## the gas-phase dissociative electron attachment e⁻ + CCl2BrI → CCl2I⁻ + Br
CCSD(T)//ωB97X-D3(BJ) results
remark: not checked against measurements
minimum energy thermochemically required for the reaction at 0 K: -0.01 eV

## reaction NHF2(g) + e⁻ → NF2⁻(g) + H(g)
r2SCAN-D4//ωB97X-D3(BJ) results
remark: not checked against measurements
minimum energy thermochemically required for the reaction at 0 K: 2.03 eV

## gas-phase dissociative ionization e⁻ + CrMe → Cr⁺ + CH3 + 2 e⁻
r2SCAN-D4//ωB97X-D3(BJ) results
remark: not checked against measurements
minimum energy thermochemically required for the reaction at 0 K: 9.19 eV

## gas-phase dissociative ionization e⁻ + BiMe → Bi + CH3⁺ + 2 e⁻
B2GP-PLYP-D3(BJ)//ωB97X-D3(BJ) results
remark: not checked against measurements
minimum energy thermochemically required for the reaction at 0 K: 11.51 eV

## the gas-phase dissociative ionization e⁻ + GaH2(OtBu) → GaH2⁺ + OtBu + 2 e⁻
CCSD(T)//ωB97X-D3(BJ) results
remark: not checked against measurements
minimum energy thermochemically required for the reaction at 0 K: 11.23 eV

## electron-induced dipolar dissociation of gaseous NiO$_2$ into O⁻ and NiO⁺
B2GP-PLYP-D3(BJ)//ωB97X-D3(BJ) results
remark: not checked against measurements; a ground state's spin is unsure
minimum energy thermochemically required for the reaction at 0 K: 10.22 eV

## the gas-phase dissociative electron attachment e⁻ + Se(NMe2) → Se + NMe2⁻
PBE0-D3(BJ)//ωB97X-D3(BJ) results
remark: not checked against measurements
minimum energy thermochemically required for the reaction at 0 K: 2.12 eV

## Cl-atom loss on electron ionization of gaseous SiClBr$_2$ (products: SiBr$_2$⁺ + Cl + 2 e⁻)
B2GP-PLYP-D3(BJ)//ωB97X-D3(BJ) results
remark: not checked against measurements
minimum energy thermochemically required for the reaction at 0 K: 12.00 eV